| formula | system | functional | remark | result |
|---|---|---|---|---|
| β-gallium(III) oxide | S_O-Mg_Ga associate, charge +3, on the O site with 3 Ga at 1.84 to 1.94 Å and the Ga site with 6 O at 1.94 to 2.07 Å, atom: S with 2 O at 1.60 to 1.61 Å, 1 Ga at 2.37 Å and 1 Mg at 2.50 Å, part of the defect | HSE06 ΔSCF on r2SCAN geometries | such values missed their lab check, which had only other elements | core-level S 2p binding-energy shift (relative to S on O's site at charge 0) 5.83 eV |
| Zn_3 cluster on the clean InP(110) surface | lowest-energy structure found, unreacted with the surface | rev-vdW-DF2 | the same calculation in r2SCAN+rVV10 missed its lab check; may include a change of the surface itself | energy per atom relative to the bulk metal 0.32 eV; binding energy per atom against free atoms (positive if bound) 0.79 eV |
| bare tetragonal SrTiO3(001), SrO-ended | ordered monolayer of the alcohol C12H26O (R-OH → RO* + H*, R = dodecyl, H* on a surface anion), areal density 4.95 nm⁻², 3-molecule supercell | optB88-vdW on rev-vdW-DF2 geometries | not checked against measurements | reaction energy per molecule (from the uncoated surface and the gas, negative if favourable) -2.65 eV |
| amorphous In-Ga oxide (In:Ga = 2:1) | In atom (bonded to 6 O at 2.10 to 2.30 Å), defect-free, quenched sample 8 | r2SCAN with semicore states | such values missed their lab check, which had only other elements; a learned potential made the glass | quadrupole coupling C_Q of ¹¹⁵In 249 MHz |
| clean (2×2)-reconstructed InAs(111)B surface | reaction Ga(CH3)3(g) → Ga(CH3)2* + CH3* (dissociative adsorption) at two atoms of one trimer (bare As and bare As), A = 1.92 nm² per surface cell | transition-state theory on HSE06-D3(BJ)//r2SCAN+rVV10 | r2SCAN+rVV10 missed its lab check on barriers | log10 of the rate of crossing the barrier in s⁻¹ (from the gas at 1 Torr, per free site, 400 °C) -6.3; log10 of the rate of crossing the barrier in s⁻¹ (from the gas at 1 Torr, per free site, 550 °C) -5.1; log10 of the rate of crossing the barrier in s⁻¹ (from the gas at 1 Torr, per free site, 700 °C) -4.2; log10 of the rate constant of crossing the barrier in s⁻¹ (from the adsorbed state, 400 °C) 0.2; log10 of the rate constant of crossing the barrier in s⁻¹ (from the adsorbed state, 550 °C) 2.4; log10 of the rate constant of crossing the barrier in s⁻¹ (from the adsorbed state, 700 °C) 3.9 |
| Al–H bond scission in AlH* to give Al* and H* on Al-terminated NiAl(100) | - | r2SCAN+rVV10//rev-vdW-DF2 | the same calculation in rev-vdW-DF2 missed its lab check | activation barrier from the adsorbed reactant 0.47 eV |
| cubic yttria | vanadium atom occupying an Y lattice site, Y site type: 6 × O at mean 2.28 Å, spin polarization 0 μB at q = +2 and 1 μB at q = +1 | DFT-r2SCAN | such energies were too low in their lab check | vertical emission energy if radiative (electron capture at charge +2) 1.84 eV; vertical photoionization energy (electron release from charge +1) 4.12 eV |
| a single Re adatom on Si(111), with one Cl on each top Si atom | - | DFT-PBEsol | the same calculation in r2SCAN+rVV10 missed its lab check on metal adatoms | adsorption energy from the free atom (negative if bound) -5.164 eV |
| bare (110)-oriented rutile GeO2 surface | etch step *Ge + *OH + HCl(g) → *Ge-Cl + H2O(g) (HCl turning OH into H2O; once the site has reacted with 1 HCl), simulation cell of 1.07 nm² | r2SCAN+rVV10 | sensitive to the slab's thickness | highest occupied level of the slab (after the step, with any gaseous product gone, relative to vacuum) -8.56 eV; lowest unoccupied level of the slab (after the step, with any gaseous product gone, relative to vacuum) -6.38 eV; change in the cell's outward dipole (after the step, with any gaseous product gone, from the surface before the step) -0.32 e Å |
| the reaction RhCl3* → RhCl2* + Cl* on Si-terminated MnP-type RhSi(011) (axes b < a < c) precovered with 20.2 Rh per nm² | 1.58 nm² cell | RPBE//rev-vdW-DF2 | an adsorbed state may be short-lived; it may split as it lands; the saddle is mainly another motion than the bond's breaking | activation barrier from the adsorbed reactant 0.23 eV |
| fluorine ingress at the θ-CuAl2(001) surface with Al termination | most weakly bound atom of a 5.5 atoms/nm² F adlayer (4 per cell), the rest remaining adsorbed, from its most stable subsurface site within 2.15 Å of the surface to its most stable site at a depth of 2.15–5 Å | RPBE on rescaled rev-vdW-DF2 geometries | not checked against measurements; not the effective barrier, as the route passes a lower minimum that would trap the atom | energy of the saddle point relative to the starting site (without zero-point energy) 1.48 eV |
| substitutional In on the Zr site in amorphous Ru50Zr50 | avg. over sites | RPBE on r2SCAN geometries | not checked against measurements; a learned potential made the glass; only 1 site gave a value; sites were chosen for an easy hop of the host's atom | binding energy to a neighbouring Zr vacancy (positive if they attract) 0.10 eV; barrier to hop into a neighbouring Zr vacancy 0.27 eV |
| Sn-doped GaSb (F-43m, 6.25% of Ga sites substituted, 1.1×10²¹ cm⁻³) | ordered doping with neutral centers, lattice parameters constrained to undoped r2SCAN+rVV10 values, excluding spin-orbit coupling | LAK on r2SCAN geometries | the same calculation in HSE06 missed its lab check; the sampled k-points may miss some valleys | Fermi level above the valence band edge 1.254 eV; rise of the absorption edge 0.548 eV; optical effective mass of the electrons 0.211 m_e; unscreened plasma energy 2.68 eV |
| gas-phase dissociative electron attachment e⁻ + BMe2(NC4H8) → BMe2⁻ + NC4H8 | ligand: pyrrolidino | CCSD(T)//ωB97X-D3(BJ) | not checked against measurements | thermochemical threshold energy at 0 K 5.20 eV |
| AsH3 + bare TiN(111) (Ti-terminated) system | molecular adsorption, coverage 1.08 nm⁻² | rev-vdW-DF2 | at best metastable, as a reacted form is lower in r2SCAN+rVV10 | shortest bond from adsorbate As to surface Ti 2.62 Å |
| gaseous Si(NH2)(OCH3)3 | - | ωB97X-D3(BJ) | - | dipole moment 1.17 D |
| OH-covered monoclinic HfO2(-111) (2.3 terminal OH nm⁻², 2.3 bridging OH nm⁻²) | band of the bend of OH bonded to Hf and Mo (mixed with the Hf-O stretch of OH bonded to Hf and Mo; the lower in wavenumber of 2 such; one mode per cell) at the reacting site after the step O-MoF5* + H2O → O-MoF4(OH)* + HF (earlier: MoF6 binds at O-H and loses F as HF), in-plane cell area of 1.3 nm² | r2SCAN+rVV10 | not checked against measurements; other bonds also changed, which the equation doesn't show; the product may have lower forms; less sure, as it couples to atoms that were held | infrared intensity (per cell, field normal to the surface) 0.2 km/mol |
| freestanding (001)-oriented Hf0.5Zr0.5O2 thin film 6 cation layers thick, cut from the ferroelectric orthorhombic Pca2_1 phase | polar axis along c, alternating Hf/Zr layers, substitution of 2 Cl for one O, 1 per face per 26 Å² cell, face polarity labels taken from the as-cut slab | HSE06 on r2SCAN+rVV10 geometries | not checked against measurements; the film left that phase as it relaxed, and what it became depends on the search; the k-mesh can miss a band edge | theoretical band gap (counting any surface states) 4.7 eV |
| H-covered cubic TaN(100) at a coverage of 2.6 H atoms/nm², starting from the clean surface | removal of one surface atom as TaH(g), surface area of 0.77 nm² per cell | r2SCAN+rVV10 | not checked against measurements; an upper bound; r2SCAN+rVV10's magnetism here may be an artefact; the starting surface has a lower form | removal energy (at the easiest site found, with any ligands taken from the surface) 8.82 eV |
| reaction Rh(acac)(cod)* → Rh(cod)* + acac* on Rh(211) precovered with 4.5 Si per nm² | 1.78 nm² cell, acac: acetylacetonate, cod: 1,5-cyclooctadiene | optB88-vdW//rev-vdW-DF2 | the same calculation in rev-vdW-DF2 missed its lab check on clean surfaces' barriers; only an estimate, as no saddle converged | activation barrier from the adsorbed reactant 0.37 eV; energy of the transition state relative to the gas-phase reactant -2.83 eV |
| α-cristobalite SiO2(101) with 2.4 –OSiMe3 and 2.4 OH per square nanometre | reaction O-H* + InMe3 → O-InMe2* + CH4 (first ligand exchange), in-plane supercell area of 1.63 nm² | transition-state theory on r2SCAN+rVV10 | this method missed its lab check on barriers | log10 of the rate constant of crossing the barrier in s⁻¹ (from the adsorbed state, 300 °C) 7.1; log10 of the rate constant of crossing the barrier in s⁻¹ (from the adsorbed state, 400 °C) 7.9 |
| α-AlF3(01-12) with one added AlF3 unit | reaction Al* + en(g) → Al(en)* (en = ethylenediamine) at the added Al atom (originally bonded to 5 F), 1.92 nm² cell | HSE06-D3(BJ)//r2SCAN+rVV10 | not checked against measurements | reaction energy of the ligand's uptake -2.95 eV |
| product-side complex on the gas-phase ligand-exchange pathway from Hf(CH3O)4 + Zn(C2H5)2 to Hf(C2H5)(CH3O)3 + Zn(C2H5)(CH3O) | singlet spin state | PW6B95-D3(BJ)//ωB97X-D3(BJ) | not checked against measurements | enthalpy at 298 K relative to the separated reactants -51.3 kJ/mol |
| surface reaction CH2CCH2_ads → CH2CCH_ads + H_ads on HfN(100), Hf/N termination | - | harmonic transition-state theory on r2SCAN+rVV10//rev-vdW-DF2 | the same calculation in rev-vdW-DF2 missed its lab check on barriers | log10 of the forward rate constant in s⁻¹ (200 °C) 2.0; log10 of the forward rate constant in s⁻¹ (300 °C) 4.0; log10 of the forward rate constant in s⁻¹ (400 °C) 5.5; log10 of the backward rate constant in s⁻¹ (300 °C, per site at unit coverages) 3.6; log10 of the reaction probability per collision from the gas (300 °C) 0.0 |